Calculated properties

At the DD-r2SCANH level, neutral interstitial copper (Cu<sub>i</sub>) in Rb<sub>2</sub>CdCl<sub>2</sub>Br<sub>2</sub> (space group I4/mmm) (35-site supercell) (remark: doubtful) shows a total spin moment m<sub>s</sub> of the cell of 1 μB.